Simulation summary

* KCaBi (P4/nmm), temperature: 300: PBEsol lattice thermal conductivity in its best direction at 300 K by the Boltzmann equation in PBEsol 1.20 W/(m K), lattice thermal conductivity in its worst direction at 300 K by the Boltzmann equation in PBEsol 0.64 W/(m K), ratio of the best direction's lattice thermal conductivity to the worst's at 300 K by the Boltzmann equation in PBEsol 1.88, mean lattice thermal conductivity with one isotope of each element at 300 K by the Boltzmann equation in PBEsol 1.03 W/(m K), mean width of the phonons, as a share of their frequency, at 300 K by the Boltzmann equation in PBEsol 5.5 %, free path beyond which half of the heat is carried at 300 K by the Boltzmann equation in PBEsol 10.7 nm